DFT results

Hf₁₅Ti₁₆FeAl₁₆ (No. 164); DFT (r2SCAN); magnetic moment per atom 0.00 μB/atom
IrSn₃S (No. 15); r²SCAN+rVV10; magnetic moment per atom 0.00 μB/atom
YNi₂As₂ (No. 129); DFT (r2SCAN); magnetic moment per atom 0.00 μB/atom
zinc metaarsenite (No. 14); r²SCAN+rVV10; magnetic moment per atom 0.00 μB/atom
Nb₃SeI₃Cl₄ (No. 156); rev-vdW-DF2; magnetic moment per atom 0.00 μB/atom
BaNd₂Mn₂O₇ (No. 139); DFT (r2SCAN) (remark: 4f moments left out; the magnetic order is undecided); magnetic moment per atom 0.67 μB/atom
MnCo₇ (No. 229); DFT (r2SCAN); magnetic moment per atom 2.12 μB/atom
NdPtAl₃ (No. 107); DFT (r2SCAN) (remark: 4f moments left out); magnetic moment per atom 0.00 μB/atom
Tb₃Dy₂S₆ (No. 12); DFT (r2SCAN) (remark: 4f moments left out); magnetic moment per atom 0.00 μB/atom
W3Mn3C (Fd-3m); DFT (r2SCAN); magnetic moment per atom 0.44 μB/atom
La2Zn17 (R-3m); DFT (r2SCAN); magnetic moment per atom 0.00 μB/atom
ordered Ba₀.₂₅Sr₀.₇₅O (No. 221); PBE0; magnetic moment per atom 0.00 μB/atom